DFT results

1. InScN₂ (Pmc2₁), neutral V_Sc defect, 32-site supercell, all Δμ = 0 relative to the elemental phases: r2SCAN E_f 10.17 eV
2. AgCd₂AlO₄ (I4̄2m): MACE-MPA-0 (machine-learned potential) modulus of rigidity (Hill average) 23.58 GPa, Young's modulus E in the Hill approximation 65.32 GPa, C11 122.7 GPa, C12 91.88 GPa, C13 84.14 GPa, C33 100.3 GPa
3. Co₁₀NiCu (P3m1): HSE06 near-Fermi-level density of states (DOS, window half-width ≈ 0.4 eV) 0.360 states/eV per atom, spin polarization P close to the Fermi level -43.27 %, maximum spin magnetic moment on a single atom 2.075 Bohr magnetons
4. SnAsTe₃ (R3m), two-dimensional (2D) nanosheet, 2-layer: HSE06 WF 5.02 eV
5. Cs₂Tl₃Br₅ (C2/m), neutral V_Tl defect (6-fold site), 30-site supercell, all Δμ = 0 relative to the elemental phases: r2SCAN+D3(BJ)-ATM E_f 2.43 eV
6. AgNi5Se8 (I-4m2): SG4 near-Fermi-level density of states (DOS, window half-width ≈ 0.4 eV) 0.660 states/eV per atom
7. In₃Ga₄AlAs₈ (Cm), neutral V_In defect (site 2 of 3), 32-atom supercell: HSE06 calculated max. energy gap near EF 0.691 eV, calculated E_LUMO − E_HOMO 0.000 eV
8. Hf₂CrN₃ (P3̄m1): HISS maximum spin magnetic moment on a single atom 2.427 Bohr magnetons
9. Ni₆BSn₂ (Fm3̄m), (111) surface, 17.4 Å thick: HSE06 near-Fermi-level density of states (DOS, window half-width ≈ 0.2 eV) 0.444 states/eV per atom
10. TiCo₃, slab cut parallel to the (0001) plane, thickness ~8 Å, Pt replacing the outermost Ti atoms: PBEsol+SOC (remark: doubtful) calculated band gap 0.00 eV
11. Ag2SnTe3 (Cmc21), (110) surface, 6.7 Å film: PET-OMat-S (machine-learned potential) surface energy γ 0.20 J m-2
12. LuBiO₂ (R3̄m), (112̄0) surface, 3.4 Å thick: PBEsol WF 3.85 eV